Ti₄CN [I-4m2, No. 119], +2% uniaxial strain along [100]
functional: LDA
density of states within about 0.2 eV of the Fermi energy: 0.538 states/eV per atom
E_strained − E_unstrained: 5.771 meV per atom
uniaxial stress (tension positive): 7.106 GPa

yuanjiangite (AuSn)
functional: vdW-DF
density of states within about 0.2 eV of the Fermi energy: 0.307 states/eV per atom
average band velocity magnitude at E_F: 11.86 10⁵ m/s

RbSn₂PCl₆ [P4/mmm, No. 123]
functional: PBE+D3(BJ)
density of states within about 0.2 eV of the Fermi energy: 1.423 states/eV per atom

LaPt₅ [P6/mmm, No. 191], -1.5% biaxial strain in the (0001) plane
functional: PBEsol
remark: doubtful
density of states within about 0.2 eV of the Fermi energy: 0.623 states/eV per atom

CsCl-type ScRu
functional: PBEsol
density of states within about 0.2 eV of the Fermi energy: 0.902 states/eV per atom
average band velocity magnitude at E_F: 5.301 10⁵ m/s

TaWMoRu [F-43m, No. 216], +3% biaxial strain in the (001) plane
functional: LAK
density of states within about 0.2 eV of the Fermi energy: 0.674 states/eV per atom
average band velocity magnitude at E_F: 3.982 10⁵ m/s

PdNiSi₂ [P2₁, No. 4]
functional: PBE
density of states within about 0.2 eV of the Fermi energy: 0.321 states/eV per atom

ZrCu [P4/nmm], on the lattice of ZrAg
functional: PBEsol
density of states within about 0.2 eV of the Fermi energy: 0.661 states/eV per atom
average band velocity magnitude at E_F: 4.187 10⁵ m/s
intraband plasma frequency ω_p (isotropic average): 4.434 eV
intraband plasma energy for polarisation parallel to the basal plane: 4.726 eV
bare c-axis plasma frequency ω_p,c: 3.782 eV
orientation-averaged ρλ product: 11.85 10⁻¹⁶ Ω m²

CoAg3 [P-6m2], +2% biaxial strain in the (0001) plane, other dimensions held
functional: PBE
density of states within about 0.2 eV of the Fermi energy: 0.741 states/eV per atom
average band velocity magnitude at E_F: 4.380 10⁵ m/s
electron spin polarization in an energy window around E_F: -58.76 %
maximum local spin moment: 1.894 μB
average in-plane stress (tensile positive): 4.481 GPa

rocksalt NbN
functional: LDA
density of states within about 0.2 eV of the Fermi energy: 0.470 states/eV per atom
average band velocity magnitude at E_F: 8.557 10⁵ m/s
total energy with respect to the WC structure type: 161.1 meV per atom

TiIrO4 [Cmmm], +1.5% uniaxial strain along [001], other dimensions held
functional: LDA (VWN)
density of states within about 0.2 eV of the Fermi energy: 0.376 states/eV per atom

ZnGeN2 [P-6m2], on the lattice of ZnSiN2
functional: vdW-DF-cx
density of states within about 0.2 eV of the Fermi energy: 0.269 states/eV per atom
average band velocity magnitude at E_F: 4.309 10⁵ m/s

Cs₂NaAgF₆ [Fm-3m, No. 225]
functional: rSCAN
density of states within about 0.2 eV of the Fermi energy: 0.946 states/eV per atom

moncheite (PtTe₂)
functional: LDA
density of states within about 0.2 eV of the Fermi energy: 0.414 states/eV per atom
average band velocity magnitude at E_F: 6.087 10⁵ m/s

NiHf2 [Fm-3m]
functional: PBEsol
density of states within about 0.2 eV of the Fermi energy: 1.541 states/eV per atom

CdPbAs2 [P-4m2], at 4 GPa
functional: PBE
remark: doubtful
density of states within about 0.2 eV of the Fermi energy: 0.132 states/eV per atom

fcc Ni
functional: PBE
density of states within about 0.2 eV of the Fermi energy: 1.689 states/eV per atom
average band velocity magnitude at E_F: 2.804 10⁵ m/s
electron spin polarization in an energy window around E_F: -79.87 %
Hill-averaged shear modulus G_H: 93.94 GPa
polycrystalline Young's modulus (Hill): 243.1 GPa
elastic tensor component C11: 275.3 GPa
measured: shear modulus 80 GPa, Young's modulus 210 GPa (fcc), C11 247 GPa (cubic, single crystal, 298 K)

TiCu [P4/nmm, No. 129], -3% biaxial strain in the (001) plane
functional: WC
density of states within about 0.2 eV of the Fermi energy: 0.558 states/eV per atom
average band velocity magnitude at E_F: 4.294 10⁵ m/s

VWN₂ [Amm2, No. 38]
functional: PBE
density of states within about 0.2 eV of the Fermi energy: 0.484 states/eV per atom

L11 PtCu [R-3m], at 12 GPa
functional: PBEsol
density of states within about 0.2 eV of the Fermi energy: 0.397 states/eV per atom
average band velocity magnitude at E_F: 7.781 10⁵ m/s
intraband plasma frequency ω_p (isotropic average): 7.347 eV
intraband plasma energy for polarisation parallel to the basal plane: 8.233 eV
bare c-axis plasma frequency ω_p,c: 5.133 eV
orientation-averaged ρλ product: 7.760 10⁻¹⁶ Ω m²

ordered SnS₀.₂₅Se₀.₂₅Te₀.₅ [Pm, No. 6], on the lattice of Ge4SSeTe2
functional: LDA
remark: doubtful
density of states within about 0.2 eV of the Fermi energy: 0.067 states/eV per atom

RbScNb₂O₆ [I-42m, No. 121]
functional: PBEsol
density of states within about 0.2 eV of the Fermi energy: 0.597 states/eV per atom

Ag₆ZnSi [Pmm2, No. 25], +0.75% biaxial strain in the (001) plane
functional: PBE
density of states within about 0.2 eV of the Fermi energy: 0.251 states/eV per atom
E_strained − E_unstrained: 0.812 meV per atom
average in-plane stress (tensile positive): 1.028 GPa

γ-TiAl [P4/mmm]
functional: PBEsol
density of states within about 0.2 eV of the Fermi energy: 0.899 states/eV per atom
average band velocity magnitude at E_F: 3.736 10⁵ m/s

In₂O [Pn-3m, No. 224]
functional: PBE+U
density of states within about 0.2 eV of the Fermi energy: 0.546 states/eV per atom
elastic tensor component C11: 57.87 GPa
elastic tensor component C12: 36.16 GPa
elastic tensor component C44: -10.92 GPa

WReS2Te2 [P-6m2]
functional: LDA
density of states within about 0.2 eV of the Fermi energy: 0.398 states/eV per atom

Pb₂BiAsO₆ [P4/mmm, No. 123]
functional: PBE
density of states within about 0.2 eV of the Fermi energy: 0.187 states/eV per atom

PbSnTe₂ [Pmma, No. 51], -1% biaxial strain in the (001) plane
functional: optB88-vdW
remark: doubtful
density of states within about 0.2 eV of the Fermi energy: 0.066 states/eV per atom

delta2-MoN
functional: PBEsol
density of states within about 0.2 eV of the Fermi energy: 0.454 states/eV per atom
average band velocity magnitude at E_F: 7.103 10⁵ m/s

Fe₂Co₃Pt [Cmmm, No. 65], +1.6% biaxial strain in the (100) plane, other dimensions held
functional: PBEsol
density of states within about 0.2 eV of the Fermi energy: 0.897 states/eV per atom
electron spin polarization in an energy window around E_F: -65.90 %
maximum local spin moment: 2.762 μB
E_strained − E_unstrained: 9.359 meV per atom
average in-plane stress (tensile positive): 7.866 GPa

Pd₂AlSi₂ [P-3m1, No. 164], on the lattice of Co2AlSi2
functional: PW91
density of states within about 0.2 eV of the Fermi energy: 0.253 states/eV per atom

NbPbPCl, ultrathin sheet
functional: RPBE
remark: doubtful
density of states within about 0.2 eV of the Fermi energy: 0.321 states/eV per atom